DFT results

LDA run on laitakarite (Bi₄SSe₂) finished: volume per atom = 28 A^3/atom
r²SCAN run on BaAl2Se2Te2 [Cccm] finished: CBM effective mass = 0.44 m0